Computed values

r2SCAN+rVV10 predicts that monoclinic Na3Tl2InI6 (C2/m) has a formation energy of -1.04 eV per atom.

r2SCAN meta-GGA predicts that HfPtCu (I4mm) has a formation energy of -0.79 eV per atom.

r2SCAN meta-GGA gives orthorhombic La12Ag5In (Immm) a formation energy of -0.20 eV per atom.

Measurements on CuSO4 (chalcocyanite, Pnma) find a formation enthalpy of -184.36 kcal/mol. r2SCAN+U predicts that tetragonal CuSO4 (P-42c) has a formation energy of -1.22 eV per atom.